formula; system; method; remark; nuclear quadrupole coupling constant C_Q of ¹⁷O [MHz]
underdense amorphous InGaZnO4 of density 5.24 g/cm³; "O atom (bonded to 2 Ga and 1 Zn; 3.81 Å from the defect) at an O vacancy (charge +2; the missing O was bonded to 1 In, 1 Ga and 1 Zn; nearest metals In at 2.5 Å, Zn at 2.7 Å, Ga at 2.8 Å, Zn at 3.0 Å and In at 3.1 Å)"; LAK on r²SCAN geometries; "such values missed their lab check; a learned potential made the glass"; 4.37